- Ge₂Si₃ (space group Imma, #74), -1% (010) biaxial strain: DFT-HSE06 calculated band gap 0.85 eV